{"formula": "added hydrogen atom in amorphous Cu60Zr40", "case": "most favorable site in a single supercell, 2.03, 2.05, 2.10 and 2.10 Å from nearby Zr atoms, zero-point energy not included", "xc": "PBEsol on rescaled r2SCAN geometries", "remark": "the same calculation in r2SCAN missed its lab check on diffusion barriers; a learned potential made the glass", "solution energy at the most stable site (per atom, from H2 gas) [eV]": -0.94}
{"formula": "added bromine atom in amorphous Ta36Si14N50", "case": "in one cell, at the most stable site, with nearby atoms Ta 2.60, Ta 2.65, Ta 2.75, N 2.82, Ta 2.91, N 2.92, N 2.93, N 2.99 Å away, without zero-point energy", "xc": "PBEsol on rescaled r2SCAN geometries", "remark": "not checked against measurements; a most stable site has a host atom moved to another place, and a lower one may have been missed; a learned potential made the glass", "solution energy at the most stable site (per atom, from Br2 gas) [eV]": -1.15}